First-principles data

According to r2SCAN meta-GGA, O at an interstitial site (O_i) in VSi2 (P6_222) (a further low-energy site, O surrounded by 2 Si and 2 V, offset 1.66 Å from the closest undisplaced Si position) (remark: rough, from a coarse k-mesh) has a relaxation volume of 10.7 Å³.
At the r2SCAN meta-GGA level, an O atom (bonded to 3 Ga; 3.69 Å from the defect) at an O vacancy (charge +2; the missing O was bonded to 3 Ga; nearest metals Ga at 1.9 Å, Ga at 1.9 Å, Ga at 2.0 Å, Ga at 3.5 Å and Ga at 3.6 Å) in a-In-Ga-O (cation ratio In:Ga = 1:5) (remark: such values missed their lab check; a learned potential made the glass) shows a quadrupole coupling C_Q of ¹⁷O of 4.76 MHz and a field-gradient asymmetry η of 0.53.
At the r2SCAN meta-GGA level, a Ba-on-Zn substitution (Ba_Zn) in sphalerite (ZnS) shows a distance from the Ba atom to its nearest neighbour, S (charge +2) of 2.94 Å, a displacement of the Ba atom from the lattice site (charge +2) of 1.03 Å, a distance from the Ba atom to its nearest neighbour, S (charge 0) of 2.78 Å and a displacement of the Ba atom from the lattice site (charge 0) of 0.49 Å.
According to HSE06 hybrid DFT, a Co-on-Al substitution (Co_Al) in rhombohedral LaAlO3 (R-3c) (total magnetic moment 3 μB for q = -1 and 2 μB for q = -2) (remark: such barriers missed their lab check, and real ones can be far lower) has a classical capture barrier from the configuration-coordinate curves (electron capture at charge -1) of 0.11 eV and a Marcus capture barrier (electron capture at charge -1) of 0.11 eV.
At the rev-vdW-DF2 level, the reaction Ru(C2H5)Cp(CO)2* → Ru(CH3CH)Cp(CO)2* + H* on Ru(10-15) precovered with 1.8 (Cp) per nm² (surface cell area 1.69 nm²) (remark: the barrier may be far too high, as the path may not begin at the reactant's lowest pose) shows a C-H distance in the transition state (breaking bond) of 1.42 Å, a magnitude of the transition state's imaginary frequency (rigid slab) of 589 cm-1, a net Bader charge on the adsorbate in the transition state of -1.10 e and a zero-point correction to the forward barrier of -0.18 eV.
According to r²SCAN+rVV10, the reaction Al(CH3)2* → AlCH3* + CH3* (decomposition of an adsorbed fragment; the group's CH3 moves to a surface Si atom that is three or more bonds from its site, and its Al atom bonds to a surface Si atom that is two bonds from its site) at the two atoms of one dimer (Si-Al(CH3)2 and Si-CH3) on otherwise clean Si0.5Ge0.5(001)-2×1, strained to the lattice of Si (−2.0%) (2.36 nm² cell) (remark: a state with two lone dangling bonds may have a lower, spin-polarized form; one random arrangement of the alloy; the surface rearranged as it relaxed) has a length of the new C-Si bond in the product of 1.88 Å and a length of the new Al-Si bond in the product of 2.46 Å.
According to ωB97M-V/C-PCM//B3LYP-D4, the aqueous cleavage of the Si-O bond of Si(OSiH3)2(O⁻)-OSiH3 (a cluster model of SiO2 in an alkali) by HF2⁻ (3 additional explicit water molecules, 1 M etchant, associative mechanism) (remark: this method missed its lab check; the change with temperature is unreliable; continuum solvation is poor at so high a charge) has a log10 of the Eyring rate per bond in s⁻¹ (80 °C, 1 mol/L of etchant) of 5.4.
At the HSE06 hybrid DFT level, near-interface V_Ge in a SiO2/Si0.5Ge0.5(001) stack (Si0.5Ge0.5 strained to the Si lattice) (3.3 Å into Si0.5Ge0.5 from interface no. 2, site having 2 Ge and 2 Si atoms as bonding partners) (remark: one site in one model; one charge is only metastable; not converged with the cell's size; this method missed its lab check) shows a transition level above valence band of Si0.5Ge0.5 (+1/0) of -0.14 eV, a transition level below conduction band of Si0.5Ge0.5 (+1/0) of 0.87 eV, a transition level above valence band of amorphous SiO2 (+1/0) of 4.55 eV and a transition level below conduction band of amorphous SiO2 (+1/0) of 2.92 eV.
At the r2SCAN meta-GGA level, an O atom (bonded to 2 In and 2 Ga; 3.73 Å from the defect) at an O vacancy holding one H (charge +1; as H on metal; the missing O was bonded to 2 In, 1 Ga and 1 Zn; nearest metals In at 2.0 Å, In at 2.1 Å, Ga at 2.7 Å, Zn at 2.9 Å and Zn at 3.0 Å) in amorphous In-Ga-Zn oxide (In:Ga:Zn = 3:2:1) (remark: not checked against measurements; a learned potential made the glass; without the cell's charged background, about 0.2 eV higher per unit of positive charge; with the core hole its sign may differ) shows an initial-state O 1s binding-energy shift (relative to its element's mean in the defect-free film) of 0.21 eV and an initial-state O 1s binding-energy shift (relative to the same atom without the defect) of 0.06 eV.
According to r²SCAN+rVV10, the reaction Ga* + 3 F* + Zn(C2H5)2(g) → GaF2(C2H5)(g) + ZnF(C2H5)(g) at the added Ga atom (originally bonded to 6 F) on GaF3(01-12) surface with one added formula unit of GaF3 (2.01 nm² surface cell) (remark: this method missed its lab check on which materials etch) has an overall reaction energy per atom removed of 2.27 eV.
At the r²SCAN+rVV10//rev-vdW-DF2 level, the reaction AlH2(hfac)* → AlH2* + hfac* on Al/Cu-terminated η2-CuAl(001) (axes b < c < a) (hfac: hexafluoroacetylacetonate) (remark: this method puts whole depositions too far uphill) shows a reaction energy (each species adsorbed separately) of 0.94 eV.
At the r²SCAN+rVV10 level, the etch step (*Ge)2(*GeH)Ge(NH2) + HCl(g) → (*Ge)2GeCl(NH2) + *GeH2 (HCl breaking the Ge-Ge dimer bond) on Ge(100)-(2×1), with one H on each dimer atom (1.28 nm² cell) (remark: not checked against measurements; a proton is already shared or passed in the adsorbed state) shows an adsorption energy before reaction (negative if bound) of -1.00 eV.